Q: What does r2SCAN+rVV10 give for tetragonal Al2GeTe [#122]?
A: The theoretical band gap is 1.30 eV.

Task: estimate the MGGAC result for trigonal AlB7N8 [#156].
Answer: theoretical band gap 4.03 eV

Q: What does WC give for La2Ir [Pnnm]?
A: The theoretical band gap is 0.00 eV.

Task: estimate the DFT-r2SCAN result for Ti4Fe [I4/m] (at 6 GPa).
Answer: theoretical band gap 0.00 eV